- 4Hb-TaS2: DFT (r2SCAN) spectral bandwidth of optical hyperbolicity 0.39 eV, chroma √(a*² + b*²) 6, CIELAB L* 56, CIELAB a* 2, CIE 1976 colour parameter b* 6, lowest of the three principal plasma energies 1.07 eV